{"formula": "Ta2NbN3", "sg": "P-62m", "case": "at 4 GPa", "xc": "PBEsol", "change in volume [%]": -1.190}
{"formula": "rock-salt TlBr", "experiment": "TlBr (Pm-3m): band gap 2.7 eV", "xc": "PBEsol0", "calculated band gap [eV]": 3.12}
{"formula": "Pd2Ni2SiGe3", "sg": "Pm", "case": "+3% uniaxial strain along [100]", "xc": "AM05", "density of states within about 0.2 eV of the Fermi level [states/eV per atom]": 0.366}
{"formula": "La₂S₃", "sg": "No. 62", "case": "(001)-plane biaxial strain: +1.5%", "experiment": "unstrained La2S3 (γ, Th3P4-defect structure, I-43d): optical gap 2.8 eV", "xc": "PBEsol", "calculated smallest direct gap [eV]": 0.798}